DFT results

crystal & symmetry & system & theory & remark & total reaction energy per atom removed [eV] \\
\hline
bulk LaF3 & P-3c1 & etch reaction LaF3(s) + CH3COOH(g) → LaF2(CH3COO)(g) + HF(g) & RPBE//r²SCAN+rVV10 & only r2SCAN+rVV10 has a lab check's verdict & 2.33 \\